Compound, Symmetry, System, Method, Calculated electronic band gap [eV]
Al5Mn(10-10), "P-62m, #189", 4.0 Å film, hybrid DFT (HSE06), 0.00